BaAg2AlSe4 (space group I222), (100) surface, 10.4 Å thick film / r²SCAN (remark: doubtful: a label or description may not fit the structure that was computed) / workfunction 5.73 eV